Calculated properties

Calculations on an ordered monolayer of the carboxylic acid C7H6O2 (R-COOH → RCOO* + H*, R = phenyl, H* on a surface anion) on adsorbate-free monoclinic ZrO2(-111) surface (4.51 × 10¹⁴ molecules/cm², 2 per cell) with r2SCAN+rVV10 on rev-vdW-DF2 geometries (remark: this kind of calculation missed its lab check; such changes were mostly too negative) yield a coating-induced vacuum level shift without band bending of -1.82 eV. Calculations on an ordered monolayer of the phosphonic acid C12H27O3P (R-PO(OH)2 → RPO3H* + ½ H2, R = dodecyl) on clean Ir(111) (5.24 × 10¹⁴ molecules/cm², 1 per cell) with BEEF-vdW on rev-vdW-DF2 geometries (remark: this kind of calculation missed its lab check; such changes were mostly too negative) yield a ΔWF upon coating of -2.60 eV. With BEEF-vdW on rev-vdW-DF2 geometries, we obtain for an ordered monolayer of the thiol C8H18S (R-SH → RS* + H*, R = octyl, H* on a surface anion) on bare wurtzite ZnO(10-10) (2.98 × 10¹⁴ molecules/cm², 1 per cell) (remark: this kind of calculation missed its lab check; such changes were mostly too negative) a coating-induced vacuum level shift without band bending of -1.12 eV. With r2SCAN+rVV10 on rev-vdW-DF2 geometries, we obtain for an ordered monolayer of the phosphonic acid C6H6F9O3P (R-PO(OH)2 → RPO3H* + H*, R = 1H,1H,2H,2H-perfluorohexyl, H* on a surface anion) on clean Cu2O(111) surface (3.23 × 10¹⁴ molecules/cm², 1 per cell) (remark: this kind of calculation missed its lab check; such changes were mostly too negative; a non-stoichiometric surface may be more stable; includes a rearrangement of the surface) a coating-induced vacuum level shift without band bending of 0.62 eV. With rev-vdW-DF2, we obtain for an ordered monolayer of the carboxylic acid C12H24O2 (R-COOH → RCOO* + ½ H2, R = undecyl) on clean Mo(110) (4.09 × 10¹⁴ molecules/cm², 2 per cell) (remark: this kind of calculation missed its lab check; such changes were mostly too negative; a carboxylate has bent over, and binds through its carbon too) a ΔWF upon coating of -0.75 eV. Calculations on an ordered monolayer of the thiol C11H24S (R-SH → RS* + ½ H2, R = undecyl) on clean Pt(111) (5 × 10¹⁴ molecules/cm², 1 per cell) with optB88-vdW on rev-vdW-DF2 geometries (remark: this kind of calculation missed its lab check; such changes were mostly too negative; noisy by about 0.05 eV) yield a ΔWF upon coating of -2.35 eV. With r2SCAN+rVV10 on rev-vdW-DF2 geometries, we obtain for an ordered monolayer of the carboxylic acid C13H10O2 (R-COOH → RCOO* + H*, R = biphenyl-4-yl, H* on a surface anion) on α-Al2O3 (surface orientation (0001), no adsorbates) (2.56 × 10¹⁴ molecules/cm², 1 per cell) (remark: this kind of calculation missed its lab check; such changes were mostly too negative) a coating-induced vacuum level shift without band bending of -1.43 eV. Calculations on an ordered monolayer of the thiol C12H26S (R-SH → RS* + H*, R = dodecyl, H* on a surface anion) on bare rutile SnO2(110) (4.66 × 10¹⁴ molecules/cm², 2 per cell) with BEEF-vdW on rev-vdW-DF2 geometries (remark: this kind of calculation missed its lab check; sensitive to the slab's thickness; such changes were mostly too negative; the slab's gap closes, so charge may pass between its sides) yield a coating-induced vacuum level shift without band bending of -2.34 eV. With optB88-vdW on rev-vdW-DF2 geometries, we obtain for an ordered monolayer of the thiol C10H5F17S (R-SH → RS* + ½ H2, R = 1H,1H,2H,2H-perfluorodecyl) on clean TiN(100) surface (3.2 × 10¹⁴ molecules/cm², 2 per cell) (remark: this kind of calculation missed its lab check; such changes were mostly too negative; noisy by about 0.05 eV) a ΔWF upon coating of 1.58 eV. With BEEF-vdW on rev-vdW-DF2 geometries, we obtain for an ordered monolayer of the phosphonic acid C11H25O4P (R-PO(OH)2 → RPO3H* + ½ H2, R = 11-hydroxyundecyl) on clean Co(0001) (3.17 × 10¹⁴ molecules/cm², 1 per cell) (remark: this kind of calculation missed its lab check; such changes were mostly too negative) a ΔWF upon coating of -0.42 eV. With r2SCAN+rVV10 on rev-vdW-DF2 geometries, we obtain for an ordered monolayer of the alcohol C18H38O (R-OH → RO* + H*, R = octadecyl, H* on a surface anion) on adsorbate-free monoclinic WO3(001) surface (3.69 × 10¹⁴ molecules/cm², 2 per cell) (remark: this kind of calculation missed its lab check; such changes were mostly too negative; protons moved, so the layer isn't quite the equation's product) a coating-induced vacuum level shift without band bending of -1.81 eV. With r2SCAN+rVV10 on rev-vdW-DF2 geometries, we obtain for an ordered monolayer of the thiol C18H38S (R-SH → RS* + ½ H2, R = octadecyl) on bare Cu(100) (5.26 molecules per nm², 2 per cell) (remark: this kind of calculation missed its lab check; without the metal adatoms that real thiolates bind; such changes were mostly too negative) a ΔWF upon coating of -1.87 eV. Calculations on an ordered monolayer of the alkyne C20H38 (Si-H* + R-C≡CH → Si-CH=CHR*, R = octadecyl) on H–Si(100)-2×1 (two H per dimer, one on each Si) (3.38 × 10¹⁴ molecules/cm², 2 per cell) with r2SCAN+rVV10 on rev-vdW-DF2 geometries (remark: this kind of calculation missed its lab check; such changes were mostly too negative) yield a coating-induced vacuum level shift without band bending of -0.87 eV. Calculations on an ordered monolayer of the silanetriol C10H7F17O3Si (O-H* + R-Si(OH)3 → O-Si(OH)2R* + H2O, R = 1H,1H,2H,2H-perfluorodecyl) on silanol-terminated alpha-quartz SiO2(0001) (9.7 OH nm⁻², all geminal) (3.25 × 10¹⁴ molecules/cm², 2 per cell) with BEEF-vdW on rev-vdW-DF2 geometries (remark: this kind of calculation missed its lab check; such changes were mostly too negative; the silanes aren't cross-linked) yield a coating-induced vacuum level shift without band bending of 1.38 eV. Calculations on an ordered monolayer of the thiol C7H8S (R-SH → RS* + ½ H2, R = benzyl) on clean Au(111) (3.92 × 10¹⁴ molecules/cm², 2 per cell) with r2SCAN+rVV10 on rev-vdW-DF2 geometries (remark: this kind of calculation missed its lab check; without the metal adatoms that real thiolates bind; such changes were mostly too negative; without the herringbone reconstruction) yield a ΔWF upon coating of -1.17 eV. With optB88-vdW on rev-vdW-DF2 geometries, we obtain for an ordered monolayer of the sulfonic acid C8H18O3S (R-SO3H → RSO3* + ½ H2, R = octyl) on clean Ru(0001) (4.54 × 10¹⁴ molecules/cm², 2 per cell) (remark: this kind of calculation missed its lab check; such changes were mostly too negative; noisy by about 0.05 eV) a ΔWF upon coating of -2.98 eV. Calculations on an ordered monolayer of the carboxylic acid C5H10O2 (R-COOH → RCOO* + ½ H2, R = butyl) on clean Ag(111) (5.56 × 10¹⁴ molecules/cm², 2 per cell) with r2SCAN+rVV10 on rev-vdW-DF2 geometries (remark: this kind of calculation missed its lab check; such changes were mostly too negative) yield a ΔWF upon coating of -0.21 eV. With BEEF-vdW on rev-vdW-DF2 geometries, we obtain for an ordered monolayer of the thiol C7H8S (R-SH → RS* + ½ H2, R = benzyl) on clean W(110) (4.72 × 10¹⁴ molecules/cm², 2 per cell) (remark: this kind of calculation missed its lab check; such changes were mostly too negative) a ΔWF upon coating of -1.49 eV. With BEEF-vdW on rev-vdW-DF2 geometries, we obtain for an ordered monolayer of the carboxylic acid C13H10O2 (R-COOH → RCOO* + H*, R = biphenyl-4-yl, H* on a surface anion) on TiO2(101) (anatase, clean surface) (2.58 × 10¹⁴ molecules/cm², 1 per cell) (remark: this kind of calculation missed its lab check; such changes were mostly too negative) a coating-induced vacuum level shift without band bending of -1.28 eV. Calculations on an ordered monolayer of the phosphonic acid C6H7O3P (R-PO(OH)2 → RPO3H* + ½ H2, R = phenyl) on clean Ta(110) (3.72 × 10¹⁴ molecules/cm², 2 per cell) with rev-vdW-DF2 (remark: this kind of calculation missed its lab check; such changes were mostly too negative) yield a ΔWF upon coating of -2.63 eV. With optB88-vdW on rev-vdW-DF2 geometries, we obtain for an ordered monolayer of the thiol C12H10S (R-SH → RS* + H*, R = biphenyl-4-yl, H* on a surface anion) on adsorbate-free monoclinic HfO2(001) surface (3.79 × 10¹⁴ molecules/cm², 2 per cell) (remark: this kind of calculation missed its lab check; such changes were mostly too negative) a coating-induced vacuum level shift without band bending of -1.28 eV.